Computed values

According to PBEsol on HSE06 geometries, a native O interstitial paired with a native O interstitial (O_{i}–O_{i}) in c-diindium trioxide (charge +1, spin 1/2, about C1 symmetry, nucleus: In with 6 O at 2.08 to 2.23 Å, 3.13 Å from the atom with the most spin) (remark: the isotropic part lacks core polarization) has an indium-115 isotropic HFC constant of -24.2 MHz and a b(¹¹⁵In) (A∥ = a + 2b) of 1.90 MHz.
At the hybrid DFT (HSE06) level, Sn replacing Ga paired with a Ga monovacancy (Sn_{Ga}–V_{Ga}) in monoclinic InGaZnO4 (indium gallium zinc oxide) (#10) (Ga and Zn ordered in rows, charge -1, spin 1/2, about C1 symmetry, nucleus: In with 6 O at 2.09 to 2.25 Å, 4.81 Å from the atom with the most spin) (remark: this charge is never the stable one; the isotropic part lacks core polarization) shows an indium-115 isotropic HFC constant of -13.5 MHz and a b(¹¹⁵In) (A∥ = a + 2b) of 0.43 MHz.